DFT results

hafnon (HfSiO4), B_O center | r2SCAN meta-GGA | net atomic charge of B from Bader analysis, defect charge state -2 -2.20 e | net atomic charge of B from Bader analysis, defect charge state -3 -2.53 e
wurtzite CdS (P63mc), interstitial B | r2SCAN+rVV10 | net atomic charge of B from Bader analysis, defect charge state +3 1.73 e | net atomic charge of B from Bader analysis, defect charge state +1 0.80 e | net atomic charge of B from Bader analysis, defect charge state 0 0.49 e
zinc-blende AlAs (F-43m), interstitial B | r2SCAN meta-GGA (remark: the guest may have taken a host atom's site) | net atomic charge of B from Bader analysis, defect charge state +3 0.26 e
rutile TiO2, B_i center | r2SCAN meta-GGA | net atomic charge of B from Bader analysis, defect charge state +3 2.42 e
monoclinic As2Se3 (P2_1/c), B_Se center, site 4e (2 × As, mean bond length 2.41 Å) | r2SCAN+rVV10 | net atomic charge of B from Bader analysis, defect charge state +1 0.33 e | net atomic charge of B from Bader analysis, defect charge state -1 0.23 e
rhombohedral Sb2Te3 (R-3m), B_Sb center | r2SCAN+rVV10 | net atomic charge of B from Bader analysis, defect charge state 0 -0.01 e
ferroelectric LiTaO3 (R3c), B on O's site | r2SCAN meta-GGA | net atomic charge of B from Bader analysis, defect charge state +5 2.42 e | net atomic charge of B from Bader analysis, defect charge state +3 1.24 e
ZnInGaO4 (R3m), B_O center, at the 3a Wyckoff position with 3 Ga nearest neighbours, average distance 1.91 Å | r2SCAN meta-GGA | net atomic charge of B from Bader analysis, defect charge state +5 2.42 e | net atomic charge of B from Bader analysis, defect charge state +3 2.40 e
Dy2O3 (Ia-3), interstitial B | r2SCAN meta-GGA (remark: this charge state isn't settled) | net atomic charge of B from Bader analysis, defect charge state +3 2.39 e | net atomic charge of B from Bader analysis, defect charge state +1 1.02 e | net atomic charge of B from Bader analysis, defect charge state 0 0.54 e | net atomic charge of B from Bader analysis, defect charge state -1 0.05 e
In3AlAs4 (P-43m), interstitial B, an ordered alloy | r2SCAN+rVV10 | net atomic charge of B from Bader analysis, defect charge state +3 0.15 e | net atomic charge of B from Bader analysis, defect charge state +1 -0.55 e
HfZrO4 (P2_1), B_Zr center, atomically ordered alloy | r2SCAN meta-GGA | net atomic charge of B from Bader analysis, defect charge state +3 2.43 e | net atomic charge of B from Bader analysis, defect charge state -1 2.41 e
GeAsSe (Pnna), interstitial B | r2SCAN+rVV10 | net atomic charge of B from Bader analysis, defect charge state +3 0.72 e | net atomic charge of B from Bader analysis, defect charge state -1 -0.13 e
zinc blende AlP, B_i center | r2SCAN meta-GGA | net atomic charge of B from Bader analysis, defect charge state +3 0.35 e | net atomic charge of B from Bader analysis, defect charge state +2 0.11 e | net atomic charge of B from Bader analysis, defect charge state +1 -1.22 e | net atomic charge of B from Bader analysis, defect charge state 0 -0.81 e
rhombohedral GeTe, B_Te center | r2SCAN+rVV10 | net atomic charge of B from Bader analysis, defect charge state -3 -0.81 e
GaN(0001) with adsorbed H, neutral B atom on Ga's site, θ(H) = 3/4, in-plane cell area 1.05 nm² | r2SCAN+rVV10 | Bader charge of the B atom (in the top atomic layer (a covered site)) 2.10 e | Bader charge of the B atom (in the top atomic layer (a threefold site)) 2.25 e | Bader charge of the B atom (in the third atomic layer) 2.21 e | Bader charge of the B atom (in the fifth atomic layer) 2.20 e
zinc blende InAs (F-43m), B_i center | r2SCAN+rVV10 | net atomic charge of B from Bader analysis, defect charge state +3 0.13 e | net atomic charge of B from Bader analysis, defect charge state +1 -0.27 e